First-principles data

Crystal, Space group, System, Functional, Result
Al2S2Se, #12, "two-dimensional (2D) nanosheet, 1 layer", HSE06+BSE, binding energy of the lowest zero-momentum exciton 1.347 eV; lowest dipole-allowed exciton energy 2.381 eV
CuP2O4H4, #14, "neutral vacant oxygen site (VO) (site 2 of 2), 44-atom cell, from the pure elements", MACE-MPA-0+D3(BJ) (machine-learned potential), energy of formation 3.53 eV